Simulation summary

compound	symmetry	theory	remark	result
In2WO6 (indium tungsten oxide)	P-31m	HSE06	-	formation energy per atom -1.74 eV per atom
Cs3TaSeTe3	R3m	PET-OMat-S (machine-learned potential)	-	formation energy per atom -0.93 eV per atom
intermetallic NbNi4Al5	P4/mmm	BEEF-vdW	-	volume 13.1 Å^3/atom
NbRhSb (niobium rhodium antimonide)	F-43m	LDA	-	average DOS within approximately ±0.2 eV of the Fermi level 1.409 states/eV per atom; mean magnitude of the group velocity on the Fermi surface 2.109 10⁵ m/s
intermetallic Ta2MoIr	Fm-3m	GW (G₀W₀@PBEsol)	-	theoretical Eg 0.00 eV
ZnAlSbTe	R3m	LDA	doubtful: it includes the strain energy of another functional's geometry	formation energy per atom -0.25 eV per atom
BiBr3 (bismuth bromide)	C2/m	vdW-DF2	-	theoretical Eg 2.47 eV
Ba2SrNP	P4/mmm	optPBE-vdW	-	bulk modulus B0 44 GPa